First-principles data

Compound, Space group, Case, Theory, Remark, Result
TiNbGe4, F222, -, revPBE, -, V/N 17 Å³/atom
AlIn2Bi2As, P-6m2, under an applied pressure of 1 GPa, PET-OMat-S (machine-learned potential), -, V/N 34 Å³/atom
LuAl3O6, R-3, -, SevenNet-l3i5+D3(BJ) (machine-learned potential), -, Hill-averaged shear modulus GH 96.77 GPa; Young's modulus (Voigt–Reuss–Hill average) 250.1 GPa; c11 363.0 GPa; c12 161.8 GPa; c13 104.0 GPa; c33 345.5 GPa
InGaN2, P3m1, +3% strain applied along the [11-20] axis, MACE-MPA-0 (machine-learned potential), -, E_strain 6.025 meV/atom; uniaxial normal stress (compression negative) 4.647 GPa
B2NAs, R3m, -, DFT-r2SCAN, -, electronic density of states near the Fermi level (within about 0.2 eV) 0.023 states/eV per atom
La3TaO7, Cmmm, -, DFT-PBE, doubtful, conduction-band effective mass 0.89 m_e
WTi3Si2Ge2, Pm, -, MACE-MPA-0 (machine-learned potential), doubtful: it relaxed to a cell whose proportions differ from the given one's by over 8%, incompressibility 131 GPa
MgZnGeSb2, P-6m2, under an applied pressure of 1 GPa, WC, -, computed Eg 0.0 eV
CrCl3, -, two-dimensional (2D) nanosheet, DFT-PBE, without LO-TO splitting, highest phonon wavenumber at q = 0 (without LO–TO splitting) 385 cm^-1
GaAlSb2, R3m, +2.25% shear strain between [1-100] and [11-20], PBE0@PBE, -, computed minimum vertical band gap 1.429 eV
In4P3As, R-3m, -0.8% biaxial strain in the (10-10) plane, GFN1-xTB (tight binding), -, V/N 20 Å³/atom
HfTi4Se10, P-3m1, +1.5% uniaxial strain along [1-100], DFT (LDA), -, electronic density of states near the Fermi level (within about 0.4 eV) 0.310 states/eV per atom